Compound, Symmetry, Theory, Remark, Result
rhombohedral Ba3As2O8(0001) grown on hexagonal ZnO(11-20), -, r2SCAN+rVV10, -, work of separation (WoS) 0.770 J/m^2; minimum interfacial distance 2.04 Å; potential step due to the interface dipole -1.90 eV
"cubic LaPb3(110) grown on cubic Co2MnSi(110), fit 2", -, r2SCAN+rVV10, -, work of separation (WoS) 2.13 J/m^2; minimum interfacial distance 2.62 Å; ΔΦ (LaPb3 relative to Co2MnSi) -0.860 eV
MoTeS/ZrS2 heterobilayer, -, r2SCAN+rVV10 with HSE06 band edges, this method failed a lab check: barrier for holes, hole barrier from ZrS2 into MoTeS -0.734 eV
Pnma LaAsTe(001) on I4/mmm K2HgO2(001), -, r2SCAN+rVV10, -, work of separation (WoS) 0.492 J/m^2; minimum interfacial distance 2.36 Å; potential step due to the interface dipole 3.57 eV
OsSi2, Cmce, DFT-r2SCAN, -, magnetic moment 0.00 μ_B/atom
Fm-3m HoTe(100) on Pmc21 AlGaN2(010) [wurtzite (10-10)], -, r2SCAN+rVV10, this method failed a lab check: work of separation, work of separation (WoS) 1.65 J/m^2
cubic Ba2MgWO6(100) on cubic CaS(100), -, r2SCAN+rVV10 with HSE06 band edges, -, hole barrier from Ba2MgWO6 into CaS -2.06 eV; electron barrier from CaS into Ba2MgWO6 -1.17 eV
B3 AlSb(110) on tetragonal BiOF(001), -, r2SCAN+rVV10 with HSE06 band edges, -, hole barrier from AlSb into BiOF 3.68 eV; electron barrier from BiOF into AlSb 1.03 eV
hexagonal Co3InSn2, P-6m2, DFT-r2SCAN, -, maximum atomic magnetic moment μ_max 1.24 Bohr magnetons; saturation magnetic polarisation J_s 0.00 T; modulus of the electron spin polarization P(E_F) 0.00 %; E(lowest non-FM order) − E(FM) -56 meV per magnetic atom
hexagonal Ti(0001) grown on face-centered cubic Al(111), -, r2SCAN+rVV10, -, work of separation (WoS) 3.63 J/m^2; minimum interfacial distance 2.59 Å; ΔΦ (Ti relative to Al) 0.560 eV
a-Pr0.5Zr0.5O1.07N0.46/4H-SiC heterojunction, -, r2SCAN with hybrid band edges, a learned potential made the glass; this method failed a lab check: barrier for electrons; 4f levels left out, conduction band discontinuity (Pr0.5Zr0.5O1.07N0.46 minus 4H-SiC) -0.101 eV
cubic Laves phase YRh2(111) grown on hexagonal Ru(0001), -, r2SCAN+rVV10, -, work of separation (WoS) 3.90 J/m^2; minimum interfacial distance 2.50 Å; ΔΦ (YRh2 relative to Ru) -1.46 eV